Simulation summary

At the r2SCAN+rVV10 level, free-standing rs-MgO(100) (bulk space group Fm-3m, thickness of 8 cation layers) (2×2 cell, with 1 × (O added as a peroxide) on each face per 35 Å² cell) (remark: not checked against measurements) shows a tensile surface stress along the 5.92 Å in-plane lattice vector (compression negative) of 2.30 N/m, a diagonal component of the surface stress tensor perpendicular to the 5.92 Å lattice vector (tension taken as positive) of 2.30 N/m and a shear surface stress abs(f12) (axis 1 along the 5.92 Å lattice vector) of 0.00 N/m.